MACE-MPA-0 (machine-learned potential) gives PtRhTa2 (Cmmm, No. 65) a ΔEf of -0.6 eV per atom.
HSE06 gives LiO2 (P4_2/mnm, No. 136) a ΔEf of -0.5 eV per atom.
PBEsol predicts that Co5CuP (P4/mmm, No. 123) has a ΔEf of -0.1 eV per atom.
PBEsol gives BaH3Ra2Sc3Si3 (R3, No. 146) (remark: doubtful: it relaxed to a cell whose proportions differ from the given one's by over 8%) a ΔEf of -0.4 eV per atom.
r2SCAN+rVV10 gives BiSTl (C2/m, No. 12) (remark: doubtful: it includes the strain energy of another functional's geometry) a ΔEf of -0.2 eV per atom.
PBEsol gives ordered Mg0.4Cd0.6S0.4Te0.6 (R3m, No. 160) a ΔEf of -0.6 eV per atom.
SOGGA11 gives C2FeY (Amm2, No. 38) a ΔEf of -0.5 eV per atom.
LDA predicts that W3TaS8 (P-6m2) (remark: doubtful: it includes the strain energy of another functional's geometry) has a ΔEf of -1.1 eV per atom.
PET-OMAD-S (machine-learned potential) predicts that ordered BaMg0.75Cd0.25 (P4/mmm, No. 123) has a ΔEf of -0.1 eV per atom.
r2SCAN+rVV10 predicts that CsS2Ti (R3m, No. 160) has a ΔEf of -1.6 eV per atom.
r2SCAN gives Mo2Ir3Ni3 (P-6m2) a ΔEf of -0.2 eV per atom.
rVV10 gives SSe7Sn3Zr (P3m1, No. 156) a ΔEf of -0.6 eV per atom.
LDA predicts that Ba6O14W3 (P3, No. 143) (remark: doubtful: it includes the strain energy of another functional's geometry) has a ΔEf of -2.9 eV per atom.
WC predicts that C4H7I2NTe2 (Cc, No. 9) (remark: doubtful: it includes the strain energy of another functional's geometry) has a ΔEf of -0.1 eV per atom.
r2SCAN predicts that GeHf2In4O12 (P1, No. 1) has a ΔEf of -2.4 eV per atom.
PBEsol gives Cu15Pt (P-6m2, No. 187) a ΔEf of 0.0 eV per atom.